compound  case  theory  remark  result
CH3C(C)C(C)(CH3)O adsorbed on the Ru(0001) surface  -  rev-vdW-DF2  -  total net Bader charge summed over the adsorbate atoms -1.33 e; adsorption-induced work function shift Δφ for a surface area of 1.02 nm² per adsorbate -0.75 eV; highest harmonic wavenumber of the adsorbate 3028 cm^-1
atomic H adsorbed on Mo(110) precovered with 24.0 B per nm²  1.75 nm² cell  rev-vdW-DF2  the search may have missed a lower arrangement of the layer  total net Bader charge summed over the adsorbate atoms -0.54 e; adsorbate-induced work function change 0.11 eV; highest harmonic wavenumber of the adsorbate 2458 cm^-1